According to DD-PBE0 on HSE06 geometries, the N_O-H_i complex in hexagonal La2O3 (P-3m1) (charge +1, spin 1/2, on the O site with 6 La at a mean 2.73 Å, about C1 symmetry, nucleus: La with 6 O at 2.27 to 2.69 Å, 1 H at 2.52 Å and 1 N at 2.92 Å, 2.92 Å from the atom with the most spin) (remark: this charge is never the stable one; the isotropic part lacks core polarization) has an isotropic ¹³⁹La hyperfine coupling a of 5.95 MHz and an axial ¹³⁹La hyperfine coupling b (A∥ = a + 2b) of 17.1 MHz.